DFT results

1. pristine NiSi(010) in the Pnma setting with b as the smallest lattice parameter, surface Si atom (bonded to 4 Ni and Si, and to Br of the adsorbate; 0.1 Å above the adsorbate-free surface's top heavy atom) beside adsorbed atomic Br, coverage 0.89 per nm²: PBEsol ΔSCF on r²SCAN+rVV10 geometries (remark: its lab check passed, but had no case like this; the thin slab distorts; the surface is metastable, as it has a lower form) E_B(Si 2p3/2) (E_F = 0, calibrated to one experimental line) 99.95 eV, ΔBE(Si 2p3/2) vs. the substrate peak 0.19 eV
2. amorphous In-Ga-Zn oxide (In:Ga:Zn = 10:1:1), O atom (bonded to 4 In; 3.11 Å from the defect) at an O vacancy holding two H (charge 0; as two H on metals; the missing O was bonded to 4 In; nearest metals In at 2.1 Å, In at 2.2 Å, In at 2.3 Å, In at 2.3 Å and In at 3.4 Å): DFT (r2SCAN) (remark: such values missed their lab check; a learned potential made the glass) ¹⁷O quadrupole coupling C_Q (eQV_zz/h) 1.84 MHz, η_Q 0.85
3. CH₂NH* → CHNH* + H* on Al/Ir-terminated IrAl(110): r²SCAN+rVV10//rev-vdW-DF2 (remark: not checked against measurements) reaction energy at infinite separation of the adsorbed species -0.42 eV
4. hexagonal vanadium diboride: r²SCAN + Boltzmann transport with electron-phonon scattering (remark: this method missed its lab check on Hall coefficients for a constant mean free path) initial slope dρ_H/dB of the ordinary Hall resistivity for B ∥ a at 295 K (negative if electron-like) -0.137 ×10⁻¹⁰ m³/C, initial slope dρ_H/dB of the ordinary Hall resistivity at 295 K for B ∥ c (negative if electron-like) -0.556 ×10⁻¹⁰ m³/C, directionally averaged low-field Hall coefficient R_0 at T = 295 K -0.276 ×10⁻¹⁰ m³/C, phonon-limited μ_H at 295 K (from directional averages) 3.5 cm2/V·s
5. zinc-blende Si₀.₅Ge₀.₅ [F4̄3m], Pd_{Si} center, an ordered alloy, in its lowest form at each charge: hybrid DFT (HSE06) (remark: not checked against measurements) ΔE_f (q = +1, E_F = E_VBM) at a hydrostatic volume change ΔV/V_0 = -1.5% 11 meV, ΔE_f (q = +1, E_F = E_VBM) at a hydrostatic volume change ΔV/V_0 = +1.5% -12 meV, E_f(ε) − E_f(0) for charge state q = +1 with E_F at the VBM, biaxial strain ε = +2% in the (001) plane, most favorable orientation 54 meV, ΔE_form (-1% strain, uniaxial stress ∥ [110], q = +1, E_F at VBM, most stable orientation) 43 meV, ΔE_form (+1% strain, uniaxial stress ∥ [110], q = +1, E_F at VBM, most stable orientation) -30 meV
6. rock salt AlN with Sc on 12.5% of the cation sites, stress-free, one quasi-random Al42Sc6N48 cell: DFT (LDA) a-axis lattice constant 4.076 Å
7. MnP-type PdSn, r2SCAN structure, axes b < a < c: HSE06 + Boltzmann transport with a constant relaxation time (remark: the same calculation in r2SCAN missed its lab check on Hall coefficients for a constant mean free path; a component's sign depends on the scattering that is assumed) initial slope dρ_H/dB of the ordinary Hall resistivity for B ∥ a at 295 K (negative if electron-like) -0.316 ×10⁻¹⁰ m³/C, ordinary Hall coefficient for B ∥ b and ω_cτ ≪ 1 at 295 K (R_H < 0 for electrons) -3.75 ×10⁻¹⁰ m³/C, initial slope dρ_H/dB of the ordinary Hall resistivity at 295 K for B ∥ c (negative if electron-like) -0.108 ×10⁻¹⁰ m³/C, directionally averaged low-field Hall coefficient R_0 at T = 295 K -1.39 ×10⁻¹⁰ m³/C
8. bare Mo(110) versus amorphous Si₃N₄ with surface densities of 4.3 nm⁻² NH₂ and 4.3 nm⁻² NH, initial uptake of MoCl5 after the inhibitor C6H6 (100 Pa; a full layer wherever it stays), precursor at 10 Pa: transition-state theory on optB88-vdW//r²SCAN+rVV10 (no better than guessing on published processes) (remark: r2SCAN+rVV10 missed its lab check on sticking probabilities; first steps on ideal surfaces, not a film's selectivity; one patch of a glass that a learned potential made; the slab has a lower form; this approach missed its lab check on selectivity; uptake on Mo(110) may be too high; uptake on Si3N4 may be too high) log10[uptake rate on Mo(110) / uptake rate on Si₃N₄] at 250 °C 0.0, log10[uptake rate on Mo(110) / uptake rate on Si₃N₄] at 400 °C 0.0, log10[uptake rate on Mo(110) / uptake rate on Si₃N₄] at 550 °C 0.3